First-principles data

Calculations on an N atom (in C10H29N5Ta; bonded to 2 C and Ta; N-C 1.45 to 1.46 Å, N-Ta 1.99 Å) of reacted Ta(NMe2)5 (split into C8H23N4Ta (on N and Si), H (on N) and C2H6N (on Si)) on bare β-Si3N4 (0001) surface (coverage 0.67 per nm²) with r²SCAN ΔSCF on r²SCAN+rVV10 geometries (remark: not checked against measurements; the surface is metastable, as it has a lower form; other products may be lower) yield a N 1s core-level shift referenced to N with 2 C neighbours and one Ta neighbour in Ta(NMe2)5 vapour, averaged over 5 such atoms of 1.54 eV, an initial-state term of the N 1s BE shift, ref. N bonded to 2 C and Ta in gaseous Ta(NMe2)5 (average of 5 such atoms) of 2.62 eV and a final-state contribution to the N 1s core-level shift vs. N bonded to 2 C and Ta in gas-phase Ta(NMe2)5, averaged over 5 such atoms of -1.08 eV.

With r²SCAN, we obtain for Mo-on-Si substitution at the tetragonal-MoSi2(110)/TiN(001) coincidence interface (substituting on the most compressed Si site, one antisite atom per 1.06 nm², matched at 6:12 surface cells, rotated by 1.7°, TiN strained by 2.7% and -3.8%) (remark: not checked against measurements; an idealized interface, with no sites tried inside the TiN) an impurity segregation energy with respect to a substitutional lattice site in bulk MoSi2 (negative if bound) of -0.64 eV.

Calculations on a complex of a substitutional yttrium impurity at the aluminum site and a substitutional yttrium impurity at the aluminum site (YAl–YAl) in wurtzite aluminium nitride [#186] (charge -1, spin 1/2, about Cs symmetry, nucleus: Al with 4 N at 1.86 to 1.94 Å, 3.08 Å from the atom with the most spin) with HSE06 yield a local spin population from Voronoi analysis of 0.140 electrons, an integrated s spin density inside the atomic PAW sphere of 0.004 electrons, a p contribution to the site's PAW-sphere spin magnetisation of 0.017 electrons and a d contribution to the site's PAW-sphere spin magnetisation of 0.013 electrons.

Calculations on an O atom (bonded to 3 Ga; 3.56 Å from the defect) at an O vacancy (charge 0; the missing O was bonded to 3 Ga; nearest metals Ga at 1.4 Å, Ga at 1.6 Å, Ga at 2.0 Å, Zn at 3.4 Å and Ga at 3.5 Å) in amorphous GaZnO_x (Ga/Zn = 2/1) with r²SCAN (remark: such values missed their lab check; a learned potential made the glass) yield an oxygen-17 quadrupolar coupling C_Q of 3.73 MHz and a quadrupolar asymmetry parameter ηQ of 0.14.

Calculations on a parallel bilayer of MoS2 sliding from AbA BcB to AbA CaC stacking (sites lettered from the bottom, anions in capitals) with rev-vdW-DF2 (remark: not checked against measurements) yield a maximum shear stress along the interlayer sliding path of 518 MPa.

Calculations on an ordered monolayer of the phosphonic acid C4H11O3P (R-PO(OH)2 → RPO3* + H2, R = butyl) on bare Rh(111) substrate (3.22 molecules per nm², 1 per cell) with rev-vdW-DF2 (remark: this kind of calculation missed its lab check) yield a coating thickness t (highest atom of the surface before coating to highest atom of the monolayer, H ignored) of 5.4 Å.

With r²SCAN with HSE06 band edges, we obtain for a copper interstitial (Cu_i) in tetragonal dizinc stannate (Zn2SnO4) [#91] (remark: a lower state may be missing) a lowest charge state that is stable of 0.00 e.

With PBEsol on HSE06 geometries, we obtain for a phosphorus-on-indium antisite (PIn) in zinc blende indium(III) phosphide (charge +1, spin 1/2, about C3v symmetry, nucleus: P with 3 In at 2.56 to 2.57 Å and 1 P at 2.61 Å, with the most spin) (remark: its structure isn't quite that of the measured centre) a local spin population from Voronoi analysis of 0.282 electrons.

With r²SCAN with a full core hole, we obtain for an O atom (neighbours Ga at 1.92 Å (which has 3 O), In at 2.13 Å (6 O), In at 2.16 Å (5 O); 3.0 Å from the defect) at an O vacancy (charge 0; the missing O was bonded to 3 In and 1 Ga; nearest metals Ga at 1.4 Å, In at 1.8 Å, In at 2.3 Å, In at 2.9 Å and Ga at 3.7 Å) in amorphous multicomponent oxide with In, Ga and Zn cations in a mole ratio of 3:2:1 (remark: such values missed their lab check; a learned potential made the glass; the structure isn't a minimum in HSE06) a ΔE_onset (O K-edge XAS, relative to the same atom without the defect) of -0.60 eV and an O K-edge XAS spectral centroid relative to that of the same atom in the absence of the defect of 0.23 eV.

With PBE0-D3(BJ)//ωB97X-D3(BJ), we obtain for the gas-phase ligand exchange Rh(EtCp)(chd) + AlH3 → RhH(chd) + AlH2(EtCp) (chd: 1,3-cyclohexadiene) (remark: not checked against measurements) an enthalpy of reaction at 298 K of 147.5 kJ mol⁻¹.

With PBE0-D3(BJ)/SMD//B3LYP-D4, we obtain for the aqueous cleavage of the Ge-Si bond of Ge(OH)2-Si on an edge of a ten-atom cage cut from silicon and capped with H, as on a (100) face, with Si elsewhere (a cluster model of SiGe) by water (3 further explicit waters, in pure water, direct path with no adduct) (remark: this method missed its lab check; the change with temperature is unreliable; rough, as its top isn't a saddle; ωB97M-V's barriers for Ge and SiGe are far above those from measured etch rates) a log10 of the pseudo-first-order Eyring rate constant per bond in s⁻¹ at 80 °C in pure water of -7.6 and a log10 of the pseudo-first-order Eyring rate constant per bond in s⁻¹ at 160 °C in pure water of -5.7.

Calculations on a substitutional iridium impurity at the zinc site (IrZn) in wurtzite zinc(II) oxide [#186] (charge +1, spin 1, about Cs symmetry, nucleus: O with 4 Zn at 1.96 to 1.97 Å, 5.11 Å from the atom with the most spin, mean of 2 alike) with r²SCAN on HSE06 geometries yield an eQV_zz/h at the ¹⁷O nucleus of -0.15 MHz and a local spin population from Voronoi analysis of 0.007 electrons.